1. BiYO2I2, ultrathin sheet: r2SCAN meta-GGA (remark: doubtful) ionization energy 6.5 eV